First-principles data

According to PBE0-D3(BJ), the gas-phase reaction MgCl(NH2) → MgCl + NH2 has a Mg-N bond distance to the departing ligand in the reactant complex of 1.874 Å, a sum of Wiberg-Mayer bond orders to the leaving ligand of 0.44, a k_rel (relaxed force constant) of the bond undergoing dissociation of 288 N/m, a QTAIM charge of the leaving ligand in the reactant of -0.84 e and a De (frozen fragment geometries) of 338 kJ/mol.
According to PBE0-D3(BJ), the gas-phase reaction Mg(NMe2)2 → Mg(NMe2) + NMe2 has a Mg-N bond distance to the departing ligand in the reactant complex of 1.894 Å, a sum of Wiberg-Mayer bond orders to the leaving ligand of 0.39, a k_rel (relaxed force constant) of the bond undergoing dissociation of 267 N/m, a QTAIM charge of the leaving ligand in the reactant of -0.84 e and a De (frozen fragment geometries) of 267 kJ/mol.